Calculated properties

transition-state theory on rev-vdW-DF2//r2SCAN+rVV10 (no better than guessing on published processes) run on bare molybdenum(110) versus amorphous SiO2, OH coverage 4.1 nm⁻², initial uptake of tricarbonyl(cycloheptatriene)molybdenum after the inhibitor aniline (100 Pa; a full layer wherever it stays), p_precursor = 10 Pa (remark: this method missed its lab check on sticking probabilities; first steps on ideal surfaces, not a film's selectivity; one patch of a glass that a learned potential made; the limits are for a further step that takes 1 s or no time; the slab has a lower form; this approach missed its lab check on selectivity; uptake on Mo(110) is rough; uptake on SiO2 may be too low) finished: lower limit of log10 of the uptake rate on Mo(110) over that on SiO2 (150 °C) = -18.5, lower limit of log10 of the uptake rate on Mo(110) over that on SiO2 (250 °C) = -15.5, lower limit of log10 of the uptake rate on Mo(110) over that on SiO2 (350 °C) = -14.1, upper limit of log10 of the uptake rate on Mo(110) over that on SiO2 (150 °C) = -16.8, upper limit of log10 of the uptake rate on Mo(110) over that on SiO2 (250 °C) = -11.7, upper limit of log10 of the uptake rate on Mo(110) over that on SiO2 (350 °C) = -8.9